Computed values

DFT-HSE06 gives a hydrogen interstitial in tetradymite-type Sb2Te2Se a (+1/0) level relative to the valence band maximum of 0.35 eV and a (+1/0) level's depth below the conduction band minimum of 0.00 eV.

DD-RSH-CAM gives a tellurium-on-mercury antisite in tetragonal HgBeTe2 (I-42d) a (-1/-2) level relative to the valence band maximum of 1.57 eV and a (-1/-2) level's depth below the conduction band minimum of 0.56 eV.

DFT-HSE06 predicts that Li on Zn's site in ZnGaAsS (R3m) has a (0/-1) level relative to the valence band maximum of 0.04 eV and a (0/-1) level's depth below the conduction band minimum of 1.87 eV.

DD-RSH-CAM gives a palladium interstitial in orthorhombic Na2PdO2 (Immm) (remark: further charges may be stable) a (+1/0) level relative to the valence band maximum of 1.54 eV and a (+1/0) level's depth below the conduction band minimum of 3.32 eV.